Simulation summary

According to vdW-DF-C09, B_C in 3C-SiC (1-in-27 replacement) (remark: doubtful: it includes the strain energy of another functional's geometry) has a ΔE_sub of 2.2 eV. According to optB88-vdW, Hf_Y in cubic YB6 (Pm-3m, #221) (1-in-8 replacement) (remark: doubtful: it includes the strain energy of another functional's geometry) has a ΔE_sub of 2.8 eV. According to DFT (PBE), Mg_Al in rhombohedral In2GaAlO6 (R3, #146) (1-in-4 replacement) has a ΔE_sub of 2.8 eV. At the DFT-LDA level, C_N (site 6 of 8) in monoclinic ordered Ge0.5Si2.5N4 (Pm, #6) (1-in-16 replacement) (remark: doubtful: it includes the strain energy of another functional's geometry) shows a ΔE_sub of 4.3 eV. At the r2SCAN meta-GGA level, Si substituting for As (next to 3 Ga and 1 In) in In3GaP2As2 (R3m) (1 in 8) shows a ΔE_sub of 1.7 eV. According to SevenNet-l3i5 (machine-learned potential), In_Si in trigonal SrAl2Si2 (P-3m1, #164) (1-in-12 replacement) has a ΔE_sub of 0.8 eV. According to DFT-LDA, Pb substituting for Sb in rhombohedral Sb (R-3m) (1 in 32) (remark: doubtful: it includes the strain energy of another functional's geometry) has a ΔE_sub of 0.0 eV. According to DFT (PBEsol), vanadium at the Rh position in orthorhombic RhIrO4 (Cmmm, #65) (1-in-4 replacement) has a ΔE_sub of -4.5 eV. At the MACE-MPA-0 (machine-learned potential) level, Hg_In in rhombohedral AgInTe2 (R-3m, #166) (1-in-7 replacement) shows a ΔE_sub of 0.7 eV. According to PET-OMat-S (machine-learned potential), Ti_Al in rhombohedral ScAlCl6 (R-3, #148) (1-in-4 replacement) has a ΔE_sub of -0.5 eV. According to PET-OMat-S (machine-learned potential), Al_C in orthorhombic LiC (Immm, #71) (-1.5% biaxial strain in the (100) plane, 1/16 doping) has a ΔE_sub of 2.8 eV. According to DFT (PBE), Li substituting for Zn in Zn4TeSe3 (P-43m) (1 in 16) has a ΔE_sub of 0.0 eV.